compound, symmetry, system, functional, remark, result
monoclinic BiAs2InSe2Te4, Pm, -3% biaxial strain in the (001) plane, mTASK, -, calculated bandgap 0.39 eV
PbGeBr4, C2/m, -, LDA, -, formation enthalpy -1.01 eV/atom
tetragonal LiMgRh8Zn2Ga4, I4/mmm, -, PBEsol, -, volume 13.3 Å3/atom
TiIrSi, Pnma, -, PET-MAD-S 1.6 (machine-learned potential), -, isotropic shear modulus μ (Hill approximation) 97.29 GPa; aggregate Young's modulus Y (VRH) 249.3 GPa; ν (Hill average) 0.281; longitudinal wave speed cL in a polycrystal 5.586 km/s; S-wave velocity of the polycrystalline material 3.082 km/s; Debye temperature from elastic wave velocities 419.4 K
Sc4PdPt2Ga, R-3m, +1.5% uniaxial strain along [0001], PBEsol, -, volume 17.7 Å3/atom
rhombohedral W2RuCo3, R-3m, -, PBEsol, doubtful: two programs disagree under PBEsol, 589 nm extinction coefficient 4.503; 193 nm extinction coefficient 2.621
hexagonal Pd2Se, P6_3/mmc, -, r²SCAN, -, volume 17.4 Å3/atom
monoclinic InLu5N6, C2/m, -, PBEsol, -, mass density 11.43 g/cm³; average nearest-neighbor distance 2.320 Å; cell length a 5.763 Å; unit-cell parameter b 9.972 Å; lattice parameter c 5.761 Å; β angle of the conventional unit cell 109.6 degrees
cubic YB6, Pm-3m, -, rVV10, -, average DOS within approximately ±0.4 eV of the Fermi level 0.129 states/eV per atom
orthorhombic Cu2PbS2Te, Imm2, -, PBEsol+DMFT, -, highest long-lived on-site d-electron moment in the paramagnetic (PM) phase 0.019 Bohr magnetons; highest instantaneous on-site magnetic moment of the d electrons 0.439 Bohr magnetons; mass enhancement m*/m 1.009
monoclinic AuAg2Sn4, C2/m, -, PET-OMat-S (machine-learned potential), -, bulk modulus K 56 GPa
cubic Kr, Fm-3m, +1% biaxial strain in the (111) plane, LDA, doubtful, directionally averaged hole effective mass (harmonic mean) 2.800 mₑ
monoclinic Ca2In3Cu2, C2/m, on the lattice of Ca2Mg3Cu2, PBEsol, -, average DOS within approximately ±0.2 eV of the Fermi level 0.499 states/eV per atom
In4GaP5, I-4, -, LDA, -, bulk modulus K 75 GPa
tetragonal MgCo2Ge, P4/mmm, -, MACE-MPA-0 (machine-learned potential), -, formation enthalpy -0.11 eV/atom
monoclinic V2InO6, C2/m, -, PET-OMat-S (machine-learned potential), -, volume 12.0 Å3/atom